According to r²SCAN, a (-111) slab of Mg8Cd15SnS24 [P1, triclinic] has an E_surf of 0.43 J/m^2. According to r2SCAN+U, the (02-21) surface of Zn2Fe3CrO8 [R-3m] has an E_surf of 1.64 J/m^2. According to r2SCAN+rVV10, the (130) surface of Zr3Ge [P42/n] has an E_surf of 2.09 J/m^2. At the r²SCAN level, the (001) surface of Zr2Co3Ni4 [Fmmm] shows an E_surf of 2.16 J/m^2. According to r2SCAN+rVV10, the (10-12) surface of Nd2Ag2InSn [P3m1] has an E_surf of 1.08 J/m^2. According to r²SCAN, a (112) slab of In4Sn3O12 [P-1, triclinic] has an E_surf of 0.95 J/m^2. At the r²SCAN level, a (10-13) slab of Na3BrCl2 [P-3m1, trigonal] shows an E_surf of 0.26 J/m^2. According to r²SCAN, a (11-1) slab of FeSi4P4 [P1, triclinic] (spin-unpolarized) (remark: may be polar) has an E_surf of 1.33 J/m^2. At the r²SCAN level, a (0001) slab of EuPd2Al3 [P6/mmm, hexagonal] shows an E_surf of 1.35 J/m^2. At the r²SCAN level, the (100) surface of VIr2Al8 [Immm] shows an E_surf of 1.87 J/m^2. At the r²SCAN level, the (0001) surface of Sc18Mo2PoO36 [P-3] shows an E_surf of 0.89 J/m^2. According to r²SCAN, a (30-2) slab of LaPt2Ge2 [P2_1/c, monoclinic] has an E_surf of 1.15 J/m^2. According to PBEsol, a (103) slab of Nb12InSn3 [Pmmm, orthorhombic] has an E_surf of 2.23 J/m^2. At the r²SCAN level, a (110) slab of Y2CdGe2 [P4/mbm, tetragonal] shows an E_surf of 1.22 J/m^2. According to r²SCAN, a (10-12) slab of AgScSe2 [P-3m1, trigonal] has an E_surf of 0.35 J/m^2. At the r²SCAN level, a (001) slab of Sc2Mg2Ru [I4/mmm, tetragonal] shows an E_surf of 0.79 J/m^2. According to r²SCAN, the (0001) surface of MgMoN2 [P63/mmc] has an E_surf of 2.73 J/m^2. At the r2SCAN+rVV10 level, the (210) surface of LuB12 [Fm-3m] shows an E_surf of 3.17 J/m^2. According to r²SCAN, a (111) slab of TaMo4Si3 [I4/mcm, tetragonal] has an E_surf of 2.43 J/m^2. According to r²SCAN, a (111) slab of ordered CdSnSb1.5As0.5 [C2, monoclinic] has an E_surf of 0.43 J/m^2. According to r²SCAN, the (110) surface of Ag2ZnSiTe4 [I-4] has an E_surf of 0.42 J/m^2. At the r²SCAN level, a (021) slab of ordered Zn2Zr0.125Ti0.875O4 [C2/m, monoclinic] shows an E_surf of 1.07 J/m^2. At the r²SCAN level, a (111) slab of HfSi2O6 [C2/c, monoclinic] shows an E_surf of 1.31 J/m^2. According to r²SCAN, a (116) slab of Sc4CoRu3 [I4/mmm, tetragonal] has an E_surf of 2.01 J/m^2.